First-principles data

rev-vdW-DF2 run on I in place of one Si atom 4.6 Å below the Si/Ti-terminated C54-TiSi2(131) surface, axes a < b < c (remark: this method missed its lab check on pure metals) finished: formation energy of substitutional I on the Si site relative to HI(g) − 1/2 H2(g) and Si(s) = 2.02 eV
BEEF-vdW on rescaled rev-vdW-DF2 geometries run on single Zr_Ru defect on a site 3.9 Å under the stepped (10-15) surface of Ru (remark: the same calculation in rev-vdW-DF2 missed its lab check on pure metals) finished: substitution energy of Zr for Ru relative to bulk Zr and bulk Ru = -0.68 eV